## Hg2 S3 Sn1 [P-3m1]
DFT-r2SCAN results
minimum optical phonon frequency ω_min at the Γ point (imaginary modes negative): -38.91 cm^-1

## Co1 Ni1 Ru2 Si8 [R3m]
DFT-PBEsol results
lattice parameter a: 3.800 Å
c: 39.50 Å
crystal density: 5.491 g/cc
mean nearest-neighbour distance: 2.345 Å